Computed values

## WMoN₂ in Pmm2, #25, uniaxial [100] strain of +1.5%, laterally clamped
LAK results
density of states within about 0.2 eV of the Fermi level: 0.527 states/eV per atom
mean Fermi velocity: 5.442 10⁵ m/s

## Hf3PtSi4 in Pm, on the lattice of Ti3PtSi4
r²SCAN results
density of states within about 0.2 eV of the Fermi level: 0.370 states/eV per atom

## SnSeTe in P6₃mc, #186
r²SCAN results
density of states within about 0.2 eV of the Fermi level: 0.513 states/eV per atom

## Pd₂Au₃In₂Ge₃ in P2/m, #10
GGA-PBEsol results
density of states within about 0.2 eV of the Fermi level: 0.390 states/eV per atom

## PtNi₃Ge₄ in P4/mmm, #123, 5 GPa
RPBE results
density of states within about 0.2 eV of the Fermi level: 0.560 states/eV per atom

## CeYCo₄Si₄ in C2/m, #12, (001) in-plane biaxial strain of -1%
GGA-PBE results
remark: doubtful
density of states within about 0.2 eV of the Fermi level: 0.889 states/eV per atom

## SnH in P42/mmc
SCAN results
density of states within about 0.2 eV of the Fermi level: 0.279 states/eV per atom
mean Fermi velocity: 12.62 10⁵ m/s

## RuCoNiSi₆ in I4mm, #107, 6 GPa
WC results
density of states within about 0.2 eV of the Fermi level: 0.343 states/eV per atom

## SnPb₃ in Fm3̄m, #225
GGA-PBEsol results
density of states within about 0.2 eV of the Fermi level: 0.564 states/eV per atom

## Ti₂InC MAX phase
r²SCAN results
density of states within about 0.2 eV of the Fermi level: 0.285 states/eV per atom

## SnOS in P4/nmm, #129
DFT-LDA results
density of states within about 0.2 eV of the Fermi level: 0.466 states/eV per atom

## ZrAlInC in P6̄m2, #187
r²SCAN results
density of states within about 0.2 eV of the Fermi level: 0.513 states/eV per atom

## WAs in I4₁md, #109, constrained to the TaAs lattice
GGA-PBE results
density of states within about 0.2 eV of the Fermi level: 0.735 states/eV per atom
mean Fermi velocity: 3.571 10⁵ m/s

## HfTa₂Nb₂N₅ in R3m, #160
GGA-PBEsol results
remark: doubtful
density of states within about 0.2 eV of the Fermi level: 0.447 states/eV per atom

## AuCuCd₂Pb₂ in F222, #22, uniaxial [001] strain of +1.5%
GGA-PBE results
density of states within about 0.2 eV of the Fermi level: 0.351 states/eV per atom
energy relative to the unstrained cell: 0.467 meV/atom

## TaS₂, ultrathin sheet, under an in-plane biaxial strain of +1%
r²SCAN results
density of states within about 0.2 eV of the Fermi level: 0.753 states/eV per atom
energy relative to the unstrained cell: 3.429 meV/atom
mean in-plane stress, positive in tension: 1.640 N/m